When the reaction H(g) + Cl* → HCl(g) (abstraction by a radical) at a surface Si atom on Cl-covered Si(001)-2×1, strained by −3.0% in its plane (2.22 nm² surface cell) is calculated with RPBE//r2SCAN+rVV10 (remark: not checked against measurements), the pre-reaction adsorption energy, negative when bound is 0.04 eV, the reaction energy after desorption of the gaseous product, relative to the separated reactants is -0.78 eV, the reaction energy from separated reactants to adsorbed products, before desorption is -0.72 eV and the desorption energy E_des (gaseous product) is -0.07 eV.